First-principles data

Formula	Space group	Theory	Cell volume per atom [Å3/atom]
K3CaIrO6	R-3c	r²SCAN	16.1
Ti₂Ge	#189	r²SCAN	16.2